hexagonal MgZnGe [P63/mmc, No. 194]; PBEsol (remark: doubtful); density of states within about 0.2 eV of the Fermi energy: 0.251 states/eV per atom
Ag3Au3O4 [R-3m]; PBEsol; density of states within about 0.2 eV of the Fermi energy: 0.697 states/eV per atom
Hf2CSe MAX phase; HSE03; density of states within about 0.2 eV of the Fermi energy: 0.145 states/eV per atom
monoclinic Pd4Cu3Sn2 [C2/m, No. 12], -1% biaxial strain in the (100) plane; r2SCAN; density of states within about 0.2 eV of the Fermi energy: 0.269 states/eV per atom; E_strain: 2.339 meV per atom; average in-plane stress (tensile positive): -2.365 GPa
Fe2PtGa3 [P4/mmm]; r2SCAN (remark: doubtful: it relaxed to a cell whose proportions differ from the given one's by over 8%); density of states within about 0.2 eV of the Fermi energy: 0.452 states/eV per atom; near-E_F spin polarization: -24.95 %; maximum spin magnetic moment on a single atom: 2.347 μ_B
stannite Ag2CoSnS4; PBEsol+SOC; density of states within about 0.2 eV of the Fermi energy: 0.357 states/eV per atom; maximum spin magnetic moment on a single atom: 2.141 μ_B; maximum absolute m_orb over all atomic sites: 0.187 μ_B
UAs [Fm-3m]; PBEsol+SOC; density of states within about 0.2 eV of the Fermi energy: 3.224 states/eV per atom; maximum spin magnetic moment on a single atom: 1.562 μ_B; maximum absolute m_orb over all atomic sites: 2.396 μ_B; energy relative to the Pm-3m phase: -150.7 meV per atom; vs experiment: ordered moment 1.93 μB (rock-salt, for U, neutron scattering)
rhombohedral Pd3Pt2Ni3 [R3m, No. 160]; r2SCAN; density of states within about 0.2 eV of the Fermi energy: 0.599 states/eV per atom; near-E_F spin polarization: -31.42 %; maximum spin magnetic moment on a single atom: 1.078 μ_B